At the RPBE level, atomic O adsorbed on bare C54-TiSi2(001) (adsorbate density 0.64 nm^-2) (remark: the thin slab distorts; the surface is metastable, as it has a lower form) shows a length of the shortest adsorbate-to-surface O-Ti bond of 1.90 Å.